{"formula": "AgAu3Pt", "sg": "P1", "xc": "PBEsol", "average nearest-neighbor distance around Pt (CN = 12) [Å]": 2.849}
{"formula": "PtNiFe4Co6", "sg": "Fmm2", "xc": "PBEsol", "average nearest-neighbor distance around Pt (CN = 12) [Å]": 2.547}